Simulation summary

r2SCAN with a full core hole predicts that an O atom (neighbours Ga at 1.85 Å (which has 4 O), Zn at 1.98 Å (4 O), Zn at 2.00 Å (4 O), Zn at 2.29 Å (4 O); 2.15 Å from the defect) at an O vacancy (charge +2; the missing O was bonded to 1 Ga and 2 Zn; nearest metals Zn at 1.9 Å, Zn at 2.0 Å, Ga at 2.2 Å, Zn at 3.3 Å and Ga at 3.5 Å) in amorphous InGaZnO4 of low density (5.24 g/cm³) (1 eV broadening, energy scale calibrated to ZnO's measured peak) (remark: not checked against measurements; a learned potential made the glass) has a peak cross-section of the O K-edge absorption (1st of 2 peaks) of 1.25 Mb and a peak cross-section of the O K-edge absorption (2nd of 2 peaks) of 0.49 Mb.
DD-r2SCAN predicts that Si on N's site in wurtzite AlN (P63mc) (net spin 2 μB at charge +1 and 1 μB at charge 0) has a mass-weighted displacement ΔQ between the charge states (+1/0) of 1.76 amu^½ Å and a largest displacement of an atom between the charge states (+1/0) of 0.25 Å.
HSE predicts that defect complex of an oxygen vacancy and an added fluorine atom near the a-Al₂O₃/a-InGaZnO₄ heterointerface (6.6 Å into the amorphous InGaZnO4 from interface 2) (remark: one site in one model; includes a wider rearrangement of the stack; not checked against measurements) has a binding energy (positive if bound) relative to a free F atom (charge +1 before and after) of 5.09 eV and a binding energy (positive if bound) relative to a free F atom (Fermi level at the CBM of amorphous InGaZnO4) of 4.72 eV.
r2SCAN-D4/SMD//B3LYP-D4 gives Ge–H bond breaking by F⁻ attack on Ge(SiH₃)F₂-H in water (cluster model for SiGe) (3 further explicit waters, etchant at 1 mol/L, an alternative to the lowest path found, associative path) (remark: this method missed its lab check; rough, as a constrained structure stands in for a saddle; ωB97M-V's barriers for Ge and SiGe are far above those from measured etch rates) a Gibbs energy barrier at 25 °C (largest rise from the reactants or any minimum reached first) of 108.9 kJ/mol.